{"compound": "orthorhombic Y3Pd5", "space_group": "Cmcm, no. 63", "system": "neutral Pd vacancy, Wyckoff site 8g, x = 0.22, y = 0.78, z = 0.25, palladium-rich environment", "method": "r2SCAN meta-GGA", "formation energy before geometry optimization [eV]": 1.73, "net magnetic moment change Δμ [μB]": 0.0}